Within r2SCAN, Co solute at the Σ13 (431)/[-111] symmetrical tilt grain boundary of fcc Cu (1 solute atom per 0.98 nm²) (remark: only its sign was checked against measurements) is found to have a Rice-Wang embrittlement energy per solute atom, signed negative for embrittlers and positive for cohesion enhancers, solute at its lowest-energy site on either fracture surface of 0.02 eV and a ΔW_sep (solute at its lowest-energy fracture-surface site) of 0.00 J/m².

Mn_W substitutional defect at the coincidence-site interface of tetragonal-phase WSi2(110) and Ti-terminated TiN(111) (one solute atom per 0.71 nm², with TiN strained 1.2% and 0.4% to fit a 4:9 surface-cell match at 0.2° rotation) was studied in r2SCAN (remark: this method missed its lab check; an idealized interface, with no sites tried inside the TiN; the conductor would break within itself first), where its solute-induced change in the work of separation per solute atom in the Rice-Wang model, solute on the TiN side after fracture (negative = embrittling) equals 1.47 eV and its shift in the work of separation per unit interface area due to segregation, for cleavage leaving the solute on TiN equals 0.33 J/m².

F-segregated Rh(111)/Ti(0001) coincidence interface (Γ = 1/1.00 atoms/nm², 16:13 interface supercell, twisted by 13.9°, Ti lattice strained 1.6% and 1.6%) was studied in RPBE (remark: the same calculation in r2SCAN missed its lab check; an idealized interface, with no sites tried inside the Ti; a lower structure may exist; the conductor would break within itself first), where its Rice-Wang change in work of separation per solute atom, solute on the Rh fracture surface (negative if embrittling) equals 0.53 eV.

Within r2SCAN, S substituting for Cu at the coincidence interface of Al-terminated θ-CuAl2(001) with TiN(001) (one solute atom per 0.72 nm², with TiN strained 0.3% and 0.3% to fit a 1:4 surface-cell match at 0° rotation) (remark: this method missed its lab check; an idealized interface, with no sites tried inside the TiN) is found to have a solute-induced change in the work of separation per solute atom in the Rice-Wang model, solute on the CuAl2 side after fracture (negative = embrittling) of -1.72 eV and a shift in the work of separation per unit interface area due to segregation, for cleavage leaving the solute on CuAl2 of -0.38 J/m².